First-principles data

| formula | space group | method | density of states at the Fermi energy [per eV per atom] |
|---|---|---|---|
| La4As3S | Cmmm | r2SCAN+rVV10 | 0.25 |
| intermetallic W2Ni5Pt5 | C2/m, No. 12 | r²SCAN | 0.75 |
| Ba3Au4Sn2 | C2/m | r²SCAN | 0.63 |
| strontium titanium niobium oxide (Sr4Ti3NbO12) | Im-3m, No. 229 | r2SCAN+U | 0.21 |
| hafnium rhodium germanide (HfRh3Ge2) | P63/mmc, No. 194 | r²SCAN | 0.26 |
| Na3Pa2NpSe6 | C2/m | r2SCAN+rVV10 | 0.32 |
| lanthanum scandium selenide (LaSc2Se4) | Cmcm, No. 63 | r²SCAN | 0.38 |
| intermetallic YScZn3 | C2/m, No. 12 | r²SCAN | 0.39 |